DFT results

Formula, Space group, Functional, Result
orthorhombic Nb7RuTa, "Imm2, no. 44", r²SCAN, mean distance from Nb to its 8 nearest neighbours 2.832 Å
TaNb5W4Mo4, Amm2, r²SCAN, mean distance from Nb to its 8 nearest neighbours 2.807 Å
orthorhombic Al3Co3Li3Nb2Ta, "Imm2, no. 44", HSE, mean distance from Nb to its 8 nearest neighbours 2.546 Å
orthorhombic In2Nb3Rh4V, "Amm2, no. 38", r²SCAN, mean distance from Nb to its 8 nearest neighbours 2.731 Å
monoclinic Cr2Mn3NbRu6, "C2/m, no. 12", GGA-PBEsol, mean distance from Nb to its 8 nearest neighbours 2.604 Å; mean distance from Cr to its 8 nearest neighbours 2.581 Å
TaNbSe8ICl, P1, r2SCAN+D3(BJ), mean distance from Nb to its 8 nearest neighbours 2.651 Å